Relaxed structures from a DFT study of Nb on Si's site at the Si core of the 90° Shockley partial in SiC (F-43m)

They can include metastable forms and reference structures, such as a clean host or a free molecule. Learned potentials proposed many of the starting structures, and made any amorphous part.

The defect in the dipole's cell (C288NbSi287, net moment 1 μB), relaxed in r2SCAN:
576
Lattice="15.0888 -15.1411 0.0158 16.9147 15.1411 -0.0209 0 0 12.3218" pbc="T T T"
C 12.055 -10.418 0.011
Si 13.836 -9.78 0.01
C 8.447 -7.879 0.019
C 13.827 -7.886 0.007
Si 15.611 -7.255 0.006
C 15.652 -5.364 0.005
C 20.929 -5.379 0.005
Si 22.702 -4.786 0.022
Si 6.596 -4.685 0.016
Si 17.438 -4.732 0.003
C 22.755 -2.9 0.024
C 27.842 -2.919 0.008
C 6.389 -2.799 0.034
C 12.226 -2.829 0.003
C 17.548 -2.843 0.001
Si 2.856 -2.19 0.016
Si 14.055 -2.202 0.003
C 2.6 -0.302 0.031
C 14.3 -0.316 0.003
Si 0.798 0.323 0.004
Si 5.978 0.424 0.003
C 16.279 2.211 -0.003
C 27.265 2.157 0.006
Si 18.08 2.844 -0.006
Si 29.041 2.827 -0.006
Si 12.818 2.889 -0.003
C 18.153 4.734 0.001
C 23.55 4.685 0.03
C 12.863 4.757 0.004
Si 25.353 5.332 0.006
Si 14.626 5.373 0.002
Si 19.95 5.356 0.006
C 9.338 7.239 -0.004
C 14.633 7.252 0.006
C 19.965 7.254 0.004
Si 11.102 7.848 0.019
Si 16.398 7.886 0
Si 21.755 7.89 0.01
C 11.08 9.712 0.047
C 16.359 9.773 -0.003
C 21.726 9.79 0.001
Si 12.825 10.353 0.006
Si 18.122 10.409 -0.005
C 18.017 12.299 -0.013
Si 14.466 12.906 -0.017
Si 10.907 0.474 0.126
Si 23.544 2.758 0.066
Si 24.524 -2.325 0.17
C 25.056 -0.501 0.607
Si 8.784 0.482 1.149
C 26.589 -0.495 1.317
C 13.048 -12.937 1.547
C 14.736 -10.407 1.549
C 20.022 -10.353 1.533
Si 16.503 -9.77 1.547
C 11.136 -7.894 1.55
C 16.492 -7.884 1.545
C 21.775 -7.88 1.536
Si 12.935 -7.258 1.549
Si 23.546 -7.295 1.549
Si 18.262 -7.247 1.544
C 18.296 -5.367 1.543
Si 20.07 -4.752 1.545
Si 9.405 -4.704 1.536
Si 14.782 -4.731 1.547
C 20.155 -2.867 1.539
Si 16.708 -2.204 1.54
C 22.174 -0.38 1.489
C 16.942 -0.317 1.526
Si 18.765 0.313 1.498
Si 30.167 0.31 1.512
C 3.247 2.237 1.534
C 13.645 2.215 1.539
C 18.962 2.201 1.528
C 8.446 2.315 1.463
Si 15.424 2.848 1.539
Si 20.796 2.807 1.534
Si 4.964 2.923 1.519
Si 10.195 2.939 1.522
C 15.493 4.734 1.542
C 20.847 4.712 1.544
C 26.244 4.666 1.54
C 10.217 4.789 1.535
Si 6.693 5.404 1.506
Si 11.986 5.376 1.543
Si 17.273 5.368 1.541
C 17.288 7.258 1.542
Si 13.745 7.87 1.547
Si 19.069 7.892 1.542
C 13.711 9.747 1.549
C 19.035 9.787 1.538
Si 15.459 10.393 1.538
Si 20.813 10.436 1.541
C 15.364 12.279 1.526
Si 17.099 12.93 1.527
C 16.878 14.821 1.52
Si 14.808 -12.296 1.551
Si 11.133 -9.808 1.553
Si 7.548 -7.229 1.561
C 12.977 -5.358 1.55
C 23.543 -5.447 1.558
C 7.559 -5.292 1.55
Si 25.292 -4.84 1.625
C 3.786 -2.808 1.575
C 9.542 -2.817 1.57
C 14.897 -2.838 1.55
Si 21.928 -2.271 1.553
Si 26.964 -2.331 1.555
Si 11.388 -2.175 1.555
Si 5.557 -2.128 1.587
C 11.752 -0.309 1.588
C 5.309 -0.238 1.608
Si 13.5 0.323 1.558
Si 3.459 0.352 1.567
Si 26.267 2.727 1.553
Si 22.655 5.331 1.569
C 11.987 7.239 1.555
C 22.669 7.255 1.551
C 25.263 -2.997 1.715
C 24.383 2.108 1.657
Si 23.921 0.233 1.87
C 9.086 -0.283 2.894
Si 8.635 -2.115 3.042
C 29.272 -0.338 3.012
Si 21.343 0.27 3.019
Si 27.398 0.263 2.964
Si 7.574 2.948 3.01
C 7.576 4.802 3.039
C 15.707 -12.926 3.09
Si 17.455 -12.282 3.093
C 12.051 -10.426 3.09
C 17.391 -10.399 3.087
Si 13.834 -9.785 3.088
Si 19.144 -9.753 3.082
C 8.445 -7.885 3.099
C 13.827 -7.891 3.087
C 19.13 -7.883 3.083
Si 15.611 -7.257 3.085
Si 20.895 -7.272 3.079
Si 10.247 -7.249 3.095
C 15.653 -5.368 3.085
C 20.906 -5.415 3.084
C 10.279 -5.338 3.095
Si 22.671 -4.846 3.091
Si 12.099 -4.716 3.096
Si 17.438 -4.734 3.083
Si 6.655 -4.631 3.095
C 22.679 -3.019 3.089
C 27.845 -2.906 3.103
C 12.21 -2.817 3.116
C 17.545 -2.846 3.08
C 6.646 -2.662 3.09
Si 2.845 -2.195 3.1
Si 14.05 -2.197 3.099
Si 19.333 -2.222 3.077
C 2.609 -0.304 3.09
C 14.301 -0.311 3.111
C 19.55 -0.333 3.056
Si 0.811 0.324 3.073
Si 10.86 0.343 3.088
Si 16.108 0.323 3.085
C 11.012 2.232 3.058
C 16.285 2.211 3.077
C 21.659 2.158 3.097
C 27.24 2.162 3.066
C 5.815 2.36 3.064
Si 18.087 2.842 3.073
Si 29.029 2.816 3.061
Si 12.787 2.851 3.075
C 12.844 4.731 3.082
C 18.159 4.736 3.078
C 23.546 4.683 3.13
Si 25.352 5.327 3.088
Si 9.34 5.396 3.07
Si 14.616 5.36 3.081
Si 19.956 5.36 3.083
C 9.337 7.25 3.081
C 14.627 7.242 3.085
C 19.977 7.267 3.081
Si 11.106 7.844 3.101
Si 16.394 7.881 3.082
Si 21.772 7.909 3.087
C 11.09 9.696 3.129
C 16.355 9.768 3.078
C 21.763 9.834 3.077
Si 12.825 10.356 3.095
Si 18.118 10.407 3.077
C 18.009 12.295 3.072
Si 14.46 12.915 3.058
Si 6.001 0.51 3.209
Si 23.532 2.758 3.186
Si 24.359 -2.349 3.267
C 23.846 -0.514 3.731
Si 8.097 0.509 4.247
C 22.307 -0.501 4.404
C 26.731 -0.382 4.549
C 8.433 2.319 4.545
C 13.033 -12.941 4.623
Si 14.803 -12.302 4.628
C 14.733 -10.412 4.629
C 20.025 -10.359 4.629
Si 11.152 -9.789 4.633
Si 16.501 -9.773 4.627
C 11.148 -7.887 4.631
C 16.49 -7.887 4.626
C 21.777 -7.879 4.619
Si 12.942 -7.256 4.628
Si 18.259 -7.252 4.622
Si 23.546 -7.285 4.636
Si 7.546 -7.23 4.639
C 12.986 -5.361 4.628
C 18.292 -5.374 4.623
C 23.545 -5.43 4.644
C 7.553 -5.298 4.635
Si 20.065 -4.765 4.622
Si 9.374 -4.673 4.631
Si 14.787 -4.733 4.626
C 20.142 -2.891 4.62
C 3.803 -2.828 4.628
C 14.907 -2.844 4.629
C 9.414 -2.742 4.64
Si 21.911 -2.328 4.611
Si 26.957 -2.274 4.633
Si 16.713 -2.205 4.623
Si 5.574 -2.141 4.631
C 16.944 -0.318 4.62
Si 3.41 0.338 4.645
Si 13.439 0.337 4.645
Si 18.746 0.316 4.602
Si 30.146 0.307 4.571
C 3.248 2.232 4.62
C 13.636 2.219 4.619
C 18.95 2.206 4.617
Si 15.422 2.846 4.616
Si 20.776 2.821 4.621
Si 26.337 2.806 4.638
Si 4.972 2.914 4.617
Si 10.19 2.898 4.595
C 15.492 4.734 4.621
C 20.84 4.722 4.628
C 26.279 4.71 4.624
C 10.213 4.764 4.607
Si 6.695 5.401 4.59
Si 11.981 5.367 4.625
Si 17.274 5.365 4.619
C 11.985 7.232 4.638
C 17.288 7.256 4.62
C 22.665 7.262 4.632
Si 13.745 7.864 4.627
Si 19.069 7.888 4.621
C 13.713 9.739 4.628
C 19.035 9.782 4.615
Si 15.458 10.395 4.617
Si 20.814 10.425 4.617
C 15.361 12.284 4.605
Si 17.099 12.931 4.606
C 16.879 14.823 4.585
Si 25.3 -4.828 4.683
C 25.277 -2.976 4.74
Si 11.313 -2.16 4.655
C 5.156 -0.278 4.677
C 11.576 -0.274 4.691
C 24.556 2.142 4.742
Si 22.648 5.343 4.65
Si 24.987 0.259 4.955
C 7.819 -0.284 5.96
Si 21.516 0.261 6.048
Si 8.324 -2.139 6.097
C 19.639 -0.336 6.102
C 29.354 -0.341 6.127
Si 27.563 0.262 6.082
C 21.691 2.16 6.138
C 5.868 2.26 6.142
Si 7.583 2.935 6.097
C 7.575 4.791 6.125
Si 9.341 5.385 6.146
C 18.025 12.299 6.148
Si 14.464 12.906 6.145
C 15.703 -12.927 6.17
Si 17.451 -12.283 6.17
C 12.056 -10.422 6.173
C 17.391 -10.396 6.167
Si 13.837 -9.783 6.171
Si 19.143 -9.738 6.16
C 8.446 -7.879 6.18
C 13.829 -7.889 6.168
C 19.136 -7.866 6.162
Si 15.612 -7.256 6.166
Si 20.906 -7.252 6.159
Si 10.248 -7.247 6.167
C 15.656 -5.367 6.166
C 20.929 -5.379 6.165
C 10.282 -5.334 6.155
Si 22.702 -4.787 6.182
Si 6.603 -4.692 6.176
Si 12.102 -4.721 6.164
Si 17.441 -4.732 6.163
C 22.755 -2.901 6.184
C 27.841 -2.919 6.169
C 6.525 -2.8 6.173
C 12.212 -2.829 6.162
C 17.553 -2.844 6.161
Si 2.87 -2.193 6.175
Si 14.05 -2.2 6.163
Si 19.347 -2.219 6.152
C 2.604 -0.307 6.19
C 14.298 -0.315 6.163
Si 0.801 0.321 6.164
Si 16.098 0.323 6.151
Si 6.042 0.365 6.173
C 16.279 2.212 6.158
C 27.264 2.156 6.167
C 11.069 2.343 6.151
Si 18.081 2.844 6.155
Si 23.544 2.758 6.227
Si 29.041 2.825 6.155
Si 12.823 2.896 6.159
C 18.153 4.735 6.162
C 23.549 4.685 6.191
C 12.866 4.762 6.165
Si 25.352 5.333 6.167
Si 14.628 5.376 6.163
Si 19.95 5.357 6.166
C 9.339 7.24 6.157
C 14.635 7.254 6.167
C 19.967 7.256 6.164
Si 11.103 7.849 6.179
Si 16.399 7.887 6.161
Si 21.757 7.891 6.17
C 11.08 9.712 6.208
C 16.361 9.774 6.158
C 21.732 9.793 6.16
Si 12.825 10.353 6.167
Si 18.125 10.41 6.156
Si 24.524 -2.325 6.331
Si 10.914 0.497 6.296
C 25.055 -0.501 6.768
Si 8.811 0.507 7.321
C 26.588 -0.495 7.478
C 9.423 -2.734 7.6
C 8.443 2.32 7.622
C 13.048 -12.938 7.708
Si 14.809 -12.297 7.71
C 14.737 -10.408 7.709
C 20.025 -10.36 7.687
Si 11.134 -9.81 7.712
Si 16.504 -9.77 7.707
C 11.138 -7.897 7.706
C 16.493 -7.884 7.706
C 21.774 -7.878 7.696
Si 12.937 -7.26 7.707
Si 23.545 -7.294 7.71
Si 7.548 -7.227 7.723
Si 18.263 -7.247 7.703
C 12.981 -5.36 7.705
C 18.297 -5.367 7.704
C 23.543 -5.446 7.719
C 7.555 -5.291 7.713
Si 20.071 -4.752 7.706
Si 9.378 -4.665 7.67
Si 14.785 -4.732 7.704
C 20.156 -2.867 7.7
C 3.821 -2.809 7.721
C 14.903 -2.839 7.702
Si 21.929 -2.271 7.714
Si 26.963 -2.331 7.716
Si 11.36 -2.156 7.686
Si 16.712 -2.204 7.697
Si 5.609 -2.138 7.735
C 22.174 -0.38 7.65
C 11.759 -0.301 7.748
C 16.944 -0.317 7.685
Si 3.465 0.346 7.719
Si 13.505 0.326 7.718
Si 18.766 0.313 7.658
Si 30.167 0.31 7.672
C 3.252 2.232 7.691
C 13.648 2.218 7.7
C 18.963 2.202 7.689
Si 26.267 2.727 7.714
Si 15.426 2.849 7.701
Si 20.796 2.807 7.695
Si 4.972 2.912 7.671
Si 10.197 2.945 7.683
C 15.495 4.736 7.703
C 20.847 4.713 7.704
C 26.244 4.667 7.701
C 10.217 4.793 7.698
Si 22.655 5.333 7.73
Si 6.692 5.407 7.663
Si 11.987 5.378 7.704
Si 17.275 5.369 7.702
C 11.987 7.241 7.717
C 17.29 7.26 7.703
C 22.669 7.257 7.713
Si 13.746 7.871 7.708
Si 19.071 7.893 7.703
C 13.711 9.747 7.71
C 19.04 9.789 7.699
Si 15.459 10.394 7.698
Si 20.821 10.435 7.7
C 15.364 12.279 7.685
Si 17.101 12.93 7.684
C 16.877 14.82 7.677
Si 25.291 -4.84 7.786
C 5.318 -0.253 7.763
C 24.383 2.109 7.818
C 25.263 -2.997 7.876
Si 23.921 0.233 8.031
C 9.091 -0.269 9.053
Si 27.398 0.264 9.125
C 15.707 -12.926 9.248
Si 17.454 -12.282 9.249
C 12.051 -10.426 9.25
C 17.391 -10.399 9.245
Si 13.834 -9.785 9.248
Si 19.144 -9.752 9.237
C 13.828 -7.891 9.247
C 19.131 -7.882 9.241
Si 15.611 -7.257 9.245
Si 20.895 -7.271 9.239
Si 10.247 -7.242 9.241
C 15.654 -5.367 9.244
C 20.906 -5.415 9.245
C 10.278 -5.324 9.221
Si 12.102 -4.712 9.242
Si 17.438 -4.733 9.243
C 12.219 -2.815 9.237
C 17.545 -2.846 9.24
Si 2.85 -2.194 9.247
Si 14.055 -2.196 9.241
Si 19.333 -2.222 9.238
Si 8.632 -2.1 9.169
C 2.606 -0.304 9.241
C 19.551 -0.333 9.217
C 29.273 -0.338 9.172
Si 0.81 0.324 9.228
Si 16.112 0.324 9.244
Si 21.343 0.27 9.18
C 11.014 2.235 9.218
C 16.288 2.212 9.238
C 27.241 2.163 9.226
C 5.808 2.368 9.225
Si 18.088 2.843 9.234
Si 29.03 2.816 9.222
Si 12.789 2.852 9.236
Si 7.566 2.961 9.164
C 12.845 4.733 9.243
C 18.16 4.737 9.239
C 7.573 4.811 9.198
Si 25.353 5.33 9.249
Si 9.34 5.399 9.233
Si 14.617 5.361 9.242
Si 19.957 5.361 9.244
C 14.627 7.243 9.246
C 9.337 7.252 9.242
C 19.978 7.268 9.243
Si 16.394 7.882 9.242
Si 21.773 7.911 9.249
C 16.357 9.769 9.238
C 21.765 9.837 9.241
Si 18.12 10.407 9.236
C 18.013 12.296 9.224
Si 14.46 12.915 9.217
C 8.446 -7.881 9.26
Si 22.671 -4.845 9.252
Si 6.657 -4.627 9.261
C 22.679 -3.019 9.25
C 27.845 -2.905 9.264
C 6.653 -2.658 9.27
C 14.308 -0.31 9.268
Si 10.868 0.346 9.25
C 21.659 2.159 9.258
Si 23.533 2.759 9.347
C 23.546 4.684 9.291
Si 11.106 7.845 9.262
C 11.09 9.697 9.29
Si 12.825 10.356 9.256
Si 24.359 -2.348 9.428
Si 5.983 0.514 9.356
C 23.846 -0.513 9.892
Si 8.066 0.545 10.367
C 22.307 -0.501 10.565
C 9.542 -2.775 10.679
C 26.732 -0.381 10.71
Si 30.146 0.308 10.732
C 8.428 2.34 10.694
C 16.88 14.824 10.744
C 13.034 -12.941 10.784
Si 14.803 -12.301 10.788
C 14.733 -10.411 10.789
C 20.021 -10.349 10.786
Si 11.152 -9.786 10.791
Si 16.501 -9.773 10.787
C 11.146 -7.881 10.784
C 16.49 -7.886 10.786
C 21.777 -7.877 10.781
Si 12.941 -7.253 10.786
Si 18.259 -7.252 10.782
Si 23.546 -7.284 10.798
Si 7.549 -7.226 10.801
C 12.984 -5.357 10.782
C 18.291 -5.373 10.784
C 23.545 -5.429 10.805
C 7.561 -5.284 10.798
Si 20.064 -4.765 10.783
Si 25.301 -4.828 10.845
Si 9.397 -4.681 10.77
Si 14.786 -4.731 10.784
C 20.141 -2.891 10.781
C 3.779 -2.825 10.78
C 14.904 -2.842 10.783
Si 21.91 -2.328 10.772
Si 26.958 -2.274 10.794
Si 11.369 -2.165 10.785
Si 16.711 -2.204 10.781
Si 5.537 -2.13 10.794
C 5.132 -0.265 10.827
C 11.596 -0.277 10.844
C 16.945 -0.318 10.781
Si 3.392 0.344 10.8
Si 13.448 0.337 10.804
Si 18.746 0.317 10.763
C 3.238 2.237 10.779
C 13.638 2.219 10.78
C 18.95 2.207 10.778
Si 15.424 2.846 10.777
Si 20.777 2.822 10.782
Si 26.338 2.807 10.799
Si 4.958 2.93 10.774
Si 10.188 2.899 10.754
C 15.492 4.734 10.782
C 20.841 4.723 10.789
C 26.28 4.711 10.784
C 10.213 4.765 10.768
Si 22.649 5.345 10.811
Si 6.694 5.404 10.753
Si 11.981 5.367 10.786
Si 17.274 5.365 10.78
C 11.985 7.233 10.798
C 17.288 7.255 10.781
C 22.667 7.265 10.794
Si 13.745 7.864 10.788
Si 19.068 7.888 10.782
C 13.714 9.739 10.789
C 19.033 9.781 10.777
Si 15.459 10.395 10.777
Si 20.81 10.428 10.778
C 15.363 12.284 10.764
Si 17.101 12.932 10.763
C 25.278 -2.976 10.901
C 24.556 2.142 10.903
Si 24.988 0.259 11.116
C 7.711 -0.132 12.085
Si 21.516 0.261 12.209
Si 27.564 0.262 12.243
C 15.7 -12.926 12.331
Si 17.447 -12.28 12.332
C 17.39 -10.394 12.328
Si 19.142 -9.735 12.323
C 19.136 -7.864 12.324
Si 20.906 -7.252 12.322
Si 10.25 -7.249 12.325
C 10.289 -5.341 12.312
Si 12.107 -4.721 12.324
Si 19.344 -2.219 12.314
Nb 8.37 -2.093 12.276
C 19.638 -0.336 12.263
C 29.356 -0.341 12.288
Si 16.098 0.323 12.313
C 21.691 2.16 12.299
C 5.839 2.298 12.303
C 11.062 2.328 12.31
Si 7.576 2.931 12.26
C 7.573 4.79 12.287
Si 9.34 5.384 12.307
